Calculated properties

WC gives zirconium at the lanthanum position (ZrLa) in AlY₂LaC (space group P2/m) (substituted fraction x = 1/6) (remark: doubtful: it includes the strain energy of another functional's geometry) a substitution energy of -0.7 eV.
r²SCAN predicts that a (110)-oriented Pd₄RuTi₃ surface (space group P4/mmm) (thickness t = 9.0 Å) has a surface energy of 1.9 J/m².
HISS predicts that Ga₃AlLa₄O₁₂ (space group P1̄) has a mean electron effective mass of 0.80 electron masses.
LDA gives MgCa₅S₆ (space group C2/m) a theoretical band gap of 2.3 eV.
LDA gives a (101̄0)-oriented AlIn₅As₆ surface (space group P31m) (thickness t = 19.1 Å) an ionization potential of 5.1 eV.
r²SCAN predicts that a (001)-oriented InScLa surface (space group P4/nmm) (thickness t = 7.8 Å) (remark: doubtful) has a density of states within about 0.2 eV of the Fermi level of 1.254 states/eV per atom.
r²SCAN gives the neutral silver vacancy (VAg) in AgAu₄Pt (space group Cmc2₁) (cell size N_atoms = 36) a mean outward shift of the defect site's first shell of neighbours of -0.048 Å and a largest shift of a host atom of 0.140 Å.
r²SCAN gives a (010)-oriented Al₂Zn₃Ag₃ surface (space group C2/m) (thickness t = 9.1 Å) a mean distance to the nearest neighbour of 2.660 Å, a distance between the film's outermost nuclei of 7.059 Å and a shortest distance between two atoms of 2.595 Å.
HSE06 gives the neutral oxygen vacancy (VO) (site 1 of 4) in NbLaO₄ (space group P2₁) (cell size N_atoms = 24) a mean outward shift of the defect site's first shell of neighbours of 0.008 Å and a largest shift of a host atom of 0.300 Å.
r²SCAN gives Cu3Au2Sn (space group C2) (remark: doubtful: two programs disagree under PBEsol) an energy of mixing from Au5Sn and Cu5Sn in the R32 structure of -12.75 meV/atom.
r²SCAN+rVV10 predicts that vanadium at the tellurium position in MnLi₂TeO₆ (space group R3) (substituted fraction x = 1/4) has a net spin moment of the cell of 11 μB and a largest spin moment on one atom of 2.597 μB.
r²SCAN+SOC predicts that Ga₂Hg₃ZnV₂ (space group Fmmm) has a density of states within about 0.4 eV of the Fermi level of 0.508 states/eV per atom and an energy of mixing from VZn2Ga and VHg2Ga in the P4/mmm structure of 26.83 meV/atom.
PBEsol predicts that the (010) surface of Cs2TiF4Cl2 (space group C2/m) (10.3 Å film) has a mean distance to the nearest neighbour of 2.232 Å, a distance between the film's outermost nuclei of 9.237 Å and a shortest distance between two atoms of 1.831 Å.
AM05 predicts that iron at the aluminum position (FeAl) in fluorite-type Al₂Au (substituted fraction x = 1/16) has a density of states within about 0.4 eV of the Fermi level of 0.365 states/eV per atom, a spin polarisation near the Fermi level of -10.24 %, a net spin moment of the cell of 2.791 μB and a largest spin moment on one atom of 2.864 μB.
r²SCAN+rVV10 predicts that a neutral Cu-on-Ni antisite in HfNiCuIn (space group P-3m1) (32-atom cell, from the pure elements) has a formation energy of 0.4 eV.
r²SCAN gives Nb₂TaSi₅Ge (space group P1) a density of states within about 0.4 eV of the Fermi level of 0.290 states/eV per atom, a shear modulus (Hill average) of 146.6 GPa, a Young's modulus (Hill average) of 347.1 GPa, an energy of mixing from TaNb2Ge6 and TaNb2Si6 in the C222 structure of 10.26 meV/atom, a Poisson's ratio (Hill average) of 0.183 and a longitudinal speed of sound in a polycrystal of 7.226 km/s.